Computed values

1. O_i in the interfacial region of Si4O5N2 on Si(001), 1.0 Å into the Si from interface 2, bonded to 2 Si at charge 0: HSE06 (remark: one site in one model) net spin moment, q = 0 0.00 μ_B, minimum bond length at the O atom (O–Si bond), charge state 0 1.617 Å, Q(O) from IAO analysis, charge state 0 -0.91 e
2. W on Ga's site with added H near the interface of amorphous SiO2 on amorphous InGaZnO4 (model 2), distance from interface 1 into the amorphous InGaZnO4: 2.5 Å: HSE06 (remark: one site in one model) net spin moment, q = 0 0.00 μ_B